Compound & Symmetry & System & Theory & Remark & Result \\
\hline
V2MoO6(100) slab & P4_2/mnm, tetragonal & film thickness 9.3 Å & GGA-PBEsol & - & nearest-neighbor distance averaged over all atoms 1.843 Å; vertical distance between the film's topmost and bottommost nuclei 9.240 Å; smallest interatomic separation 1.774 Å \\
Hf2ZrNbN4 & I-4m2 & neutral N vacancy (next to 3 Hf, 1 Nb and 2 Zr), 32-atom cell & GGA-PBEsol & - & DOS within ~0.4 eV of E_F 0.370 states/eV per atom \\
PtTeSe3S & P1, triclinic & - & rVV10 & - & G_VRH 14.45 GPa; isotropic Young's modulus in the Voigt–Reuss–Hill (VRH) scheme 38.38 GPa; highest Γ-point phonon frequency of the simulation cell 254.7 1/cm; enthalpy of mixing ΔH_mix from the C2/m end members PtTeSe4 and PtTeS4 1.814 meV atom⁻¹; polycrystalline Poisson's ratio ν (Hill average) 0.328 \\
MgCeSn2 & I-42m, tetragonal & - & TASK & - & net spin moment 0.24 μB per atom \\
Sr2Au4ZnGe3 & P-4m2, tetragonal & V_Au (q = 0) (site 2 of 3), supercell of 30 atoms & r²SCAN & - & DOS within ~0.4 eV of E_F 0.405 states/eV per atom \\
Na2InGaSe4 & I-4, tetragonal & - & GGA-PBEsol & - & harmonic mean of the directional hole effective masses 0.468 m_e; G_VRH 7.78 GPa; isotropic Young's modulus in the Voigt–Reuss–Hill (VRH) scheme 21.24 GPa; C11 54.97 GPa; C12 24.49 GPa \\
Cu6SnWSe8 & I-4m2, tetragonal & Zn_Cu, 1-in-12 replacement & GGA-PBEsol & doubtful: the moment doesn't fit the electron count, so bands are partly filled on this k-mesh & cell spin magnetic moment 0.701 μB; maximum spin magnetic moment on a single atom 0.306 μB \\
Cu2CdSiS4(100) slab & I-42m, tetragonal & film thickness 8.1 Å & GGA-PBEsol & - & γ_surf 0.91 J/m^2 \\